Calculated properties

1. cubic In3Lu [Pm-3m, cubic]: PBEsol (remark: doubtful) mean Fermi velocity 7.262 10⁵ m/s